{"formula": "α-cristobalite SiO2(101) slab with 4.9 single Si–OH groups per square nanometer of surface", "case": "reaction O-W(NtBu)2(NMe2)* + H2S → O-W(NtBu)2(SH)* + HNMe2 (co-reactant's ligand exchange; following O-H* + W(NtBu)2(NMe2)2 → O-W(NtBu)2(NMe2)* + HNMe2; the grafted W is bonded to one O of the surface), 1.63 nm² cell", "xc": "r2SCAN+rVV10", "remark": "this method missed its lab check on barriers; a lower path may exist", "barrier height ΔE‡ referenced to the adsorbed reactant state [eV]": 1.03, "transition state energy E_TS referenced to the non-interacting reactants [eV]": 0.52, "activation barrier for the reverse reaction, starting from the adsorbed products [eV]": 1.38}
{"formula": "chlorine-terminated Ge(001)-2×1 surface", "case": "reaction Ge2H6(g) + Cl* → GeH3* + GeH3Cl(g) (exchange with a surface group; the two bonds swap partners) at a surface Sn atom next to Ge, 2.56 nm² cell", "xc": "ωB97M-V//r2SCAN+rVV10", "remark": "not checked against measurements; other bonds change too", "forward reaction barrier from the adsorbed state [eV]": 1.88, "relative energy of the transition state (zero = separated reactants) [eV]": 1.42, "E_a,rev (from adsorbed products) [eV]": 2.16, "overall energy barrier including desorption (largest rise from any state to a later one) [eV]": 1.88}
{"formula": "clean (010)-oriented α-MoO3 slab", "case": "ligand transfer O* + SOF2 → O-SOF* + F*, which hands F to a top Mo atom (originally bonded to 6 O), 1.29 nm² cell", "xc": "r2SCAN+rVV10", "remark": "not checked against measurements; the slab may be too thin", "intrinsic barrier from the adsorbed state [eV]": 1.61, "apparent activation barrier relative to the separated reactants [eV]": 1.33, "reverse barrier [eV]": 1.06, "overall activation energy, taken as the largest climb from any state to a later one [eV]": 1.61}
{"formula": "bare IrO2(110) surface", "case": "etch step *OH + *OH → *O + H2O(g) (H2O forming from OH and a neighbouring OH; once the site has reacted with 2 HBr), 1.20 nm² cell", "xc": "RPBE//r2SCAN+rVV10", "remark": "not checked against measurements; the initial surface may have a lower form", "activation energy E_a [eV]": 2.34, "reverse activation barrier relative to the adsorbed products [eV]": 0.97}
{"formula": "Si(111) terminated with one Br per outermost Si atom", "case": "etch step (*Si)3SiBr + Cl(g) → Si-Cl-Si, with the radical bridging the two atoms whose bond has parted (Cl• breaking the Si-Si back bond), 1.15 nm² cell", "xc": "HSE06-D3(BJ)//r2SCAN+rVV10 with a ωB97M-V cluster correction", "remark": "r2SCAN+rVV10 missed its lab check on barriers; a higher saddle may lie on the way; a lower path may exist; any barrier to the etchant's arrival is left out; semilocal DFT tends to lower or remove radicals' barriers; the gas has taken charge in one state, which semilocal DFT tends to put too low; the saddle covers only a later part of the step", "intrinsic barrier from the adsorbed state [eV]": 0.98}
{"formula": "(2×1) Ge(100) with one hydrogen atom chemisorbed on each atom of the surface dimers", "case": "etch step (*Ge)2Ge(OH)2 + H2O(g) + NH3(g) → (*Ge)Ge(OH)3 + *GeH + NH3(g) (H2O breaking the Ge-Ge back bond, with NH3 as the proton's relay; once the site has reacted with 1 H2O), 1.28 nm² cell", "xc": "r2SCAN+rVV10", "remark": "this method missed its lab check on barriers; a barrierless path may exist; a higher saddle may lie on the way; the saddle covers only a later part of the step", "ΔE‡ relative to the adsorbed reactants [eV]": 1.59, "transition state energy E_TS referenced to the free reactants [eV]": 0.55}
{"formula": "bare GaP(110)", "case": "reaction H2S(g) → SH* + H* (dissociative adsorption; SH goes to the Ga atom and H to the P atom) at two bonded surface atoms (bare Ga and bare P), 1.25 nm² cell", "xc": "rev-vdW-DF2//r2SCAN+rVV10", "remark": "r2SCAN+rVV10 missed its lab check on barriers", "barrier height ΔE‡ referenced to the adsorbed reactant state [eV]": 0.85, "transition state energy E_TS referenced to the non-interacting reactants [eV]": -0.03, "reverse barrier [eV]": 1.09}
{"formula": "CuCl(110) surface", "case": "ligand transfer Cl* + Hhfac → hfac* + HCl, which hands hfac to a top Cu atom (originally bonded to 3 Cl), 1.60 nm² cell", "xc": "HSE06-D3(BJ)//r2SCAN+rVV10", "remark": "r2SCAN+rVV10 missed its lab check on barriers; a lower path may exist; no saddle was found; the product has a lower form; the whole slab distorted, so it may not be the real surface", "intrinsic barrier from the adsorbed state [eV]": 2.19, "overall barrier including desorption (largest rise from any state to a later one) [eV]": 2.19}
{"formula": "pristine rutile TiO2(110)", "case": "ligand transfer O* + Hhfac → O-H* + hfac*, which hands hfac to a top Ti atom (originally bonded to 5 O), 1.15 nm² cell", "xc": "r2SCAN+rVV10", "remark": "not checked against measurements; sensitive to the slab's thickness", "intrinsic barrier from the adsorbed state [eV]": 0.22, "apparent activation barrier relative to the separated reactants [eV]": -1.11, "reverse barrier [eV]": 0.28, "overall activation energy, taken as the largest climb from any state to a later one [eV]": 0.22}
{"formula": "GaN(0001), with OH on three in four of the top Ga atoms and H2O on the rest", "case": "reaction O-H* + Si2Cl6 → O-Si(SiCl3)Cl2* + HCl (first ligand exchange; SiCl3 = trichlorosilyl), 1.05 nm² cell", "xc": "ωB97M-V//r2SCAN+rVV10", "remark": "r2SCAN+rVV10 missed its lab check on barriers; a more strongly bound state lies off this path; other bonds change too; the polar slab has an unscreened field", "forward reaction barrier from the adsorbed state [eV]": 0.57}
{"formula": "clean Cu(111)", "case": "reaction TaCl5 → TaCl4* + Cl* (dissociative adsorption), 0.88 nm² cell", "xc": "RPBE//r2SCAN+rVV10", "remark": "r2SCAN+rVV10 missed its lab check on barriers", "forward reaction barrier from the adsorbed state [eV]": 0.21, "relative energy of the transition state (zero = separated reactants) [eV]": 1.12, "reverse barrier [eV]": 0.31, "overall reaction barrier, maximum energy rise from any state to a subsequent state [eV]": 1.12}
{"formula": "bare monoclinic-phase HfO2(-111)", "case": "reaction AlMe2(OiPr) → AlMe(OiPr)* + Me* (dissociative adsorption), 1.31 nm² cell", "xc": "HSE06-D3(BJ)//r2SCAN+rVV10", "remark": "r2SCAN+rVV10 missed its lab check on barriers; a lower path may exist", "barrier height ΔE‡ referenced to the adsorbed reactant state [eV]": 0.58, "transition state energy E_TS referenced to the non-interacting reactants [eV]": -3.00, "reverse barrier [eV]": 0.32}
{"formula": "CaF2(111) surface", "case": "ligand transfer F* + Sn(acac)2 → acac* + SnF(acac), which hands acac to a top Ca atom (originally bonded to 7 F), 1.52 nm² cell", "xc": "rev-vdW-DF2//r2SCAN+rVV10", "remark": "r2SCAN+rVV10 missed its lab check on barriers; a higher saddle may lie on the way; a lower path may exist", "intrinsic barrier from the adsorbed state [eV]": 0.73, "apparent activation barrier relative to the separated reactants [eV]": -0.10, "reverse activation barrier relative to the adsorbed products [eV]": 0.74, "overall barrier including desorption (largest rise from any state to a later one) [eV]": 1.15}
{"formula": "amorphous Si3N4 terminated with 4.3 F atoms and 4.3 NH groups per nm²", "case": "etch step (*N)2(*NH)SiF + HF(g) + NH3(g) → (*N)2SiF2···*NH2 + NH3(g) (HF adding across the Si-N back bond (to *NH), with NH3 as the proton's relay), at the Si that starts bonded to F at 1.59, N at 1.69, N at 1.80 and N at 1.84 Å, 1.16 nm² cell", "xc": "HSE06-D3(BJ)//r2SCAN+rVV10", "remark": "r2SCAN+rVV10 missed its lab check on barriers; its edge-sharing tetrahedra may be unusually reactive; one patch of a glass that a learned potential made; one site of one small amorphous model; other bonds change too; the surface is metastable, as it has a lower form", "ΔE‡ relative to the adsorbed reactants [eV]": 0.61, "transition state energy E_TS referenced to the free reactants [eV]": -0.77, "E_a,rev (from adsorbed products) [eV]": 2.63, "overall energy barrier (largest increase from any state to a subsequent one, including desorption) [eV]": 0.71}
{"formula": "HfF4(-111) surface", "case": "ligand transfer F* + Si(CH3)4 → CH3* + SiF(CH3)3, which hands CH3 to a top Hf atom (originally bonded to 6 F), 1.78 nm² cell", "xc": "ωB97M-V//r2SCAN+rVV10", "remark": "r2SCAN+rVV10 missed its lab check on barriers", "intrinsic barrier from the adsorbed state [eV]": 1.33, "apparent activation barrier relative to the separated reactants [eV]": 0.87, "reverse activation barrier relative to the adsorbed products [eV]": 0.87, "overall barrier including desorption (largest rise from any state to a later one) [eV]": 1.33}
{"formula": "hydrogen-passivated Si0.5Ge0.5(100)-2×1 surface with a single H bonded to every dimer atom", "case": "etch step (*Ge)GeH3 → *GeH + GeH2(g) (GeH2 leaving; once the site has reacted with 2 H2), 1.22 nm² cell", "xc": "HSE06-D3(BJ)//r2SCAN+rVV10 with a CCSD(T) cluster correction", "remark": "r2SCAN+rVV10 missed its lab check on barriers; a lower path may exist; one random arrangement of the alloy; the products lie above the transition state; the saddle covers only part of the step", "activation barrier [eV]": 1.62, "overall energy barrier (largest increase from any state to a subsequent one, including desorption) [eV]": 2.12}